{"compound": "Co3 Ni5", "space_group": "P2/m", "method": "hybrid DFT (HSE06)", "remark": "doubtful: the cell isn't fully relaxed", "DOS near EF (about ±0.4 eV) [states/eV per atom]": 0.338, "spin polarisation of the electronic states near the Fermi level [%]": -39.62, "largest atomic spin magnetic moment [μ_B]": 2.180}
{"compound": "I1 Mg1 Sb1 Se2", "space_group": "C2/m", "method": "AK13", "average high-frequency dielectric constant": 6.639, "directionally averaged long-wavelength refractive index": 2.577}
{"compound": "full-Heusler ZrRu2Sn", "method": "DFT (r2SCAN)", "remark": "without LO-TO splitting", "highest Γ-point phonon frequency [cm-1]": 214}
{"compound": "Rh5 Zn1", "space_group": "P4/mmm", "system": "+2.4% equibiaxial strain in (001)", "method": "DFT (LDA)", "atomic volume [Å³/atom]": 13.4}
{"compound": "Al1 Mg1 Zn1", "space_group": "Cmcm", "method": "PET-OMAD-S (machine-learned potential)", "lowest ω_opt(Γ) (< 0 if imaginary) [cm-1]": 81.71}
{"compound": "RaP2O6", "space_group": "P-31m", "system": "on the lattice of RaAs2O6", "method": "hybrid DFT (HSE06)", "theoretical band-gap energy [eV]": 5.19}
{"compound": "sellaite (magnesium fluoride)", "experiment": "band gap 12.2 eV", "method": "RS-DDH", "theoretical band-gap energy [eV]": 12.73}
{"compound": "Al2 B1 C1 Hf4", "space_group": "P-3m1", "method": "DFT (r2SCAN)", "ρ(300 K) [micro-ohm cm]": 39.5}
{"compound": "Mg3 Pd6 Ti1 Zr2", "space_group": "Immm", "method": "DFT-PBEsol", "DOS near EF (about ±0.4 eV) [states/eV per atom]": 0.716, "maximum zone-centre vibrational frequency of the computational cell [cm-1]": 289.4, "mixing enthalpy with respect to Fm-3m MgZrPd2 and Fm-3m MgTiPd2 [meV/atom]": 1.866}
{"compound": "Ag2CaSnSe4", "space_group": "I-42m", "method": "DFT (r2SCAN)", "lowest ω_opt(Γ) (< 0 if imaginary) [cm-1]": 24.24}
{"compound": "Al3 As4 Ga2 In1 Sb2", "space_group": "Cm", "system": "under uniaxial strain of -1.5% in the [100] direction", "method": "hybrid DFT (HSE06)", "theoretical band-gap energy [eV]": 0.87}
{"compound": "FePb2", "space_group": "Fmmm", "method": "DFT (LDA)", "atomic volume [Å³/atom]": 20.2}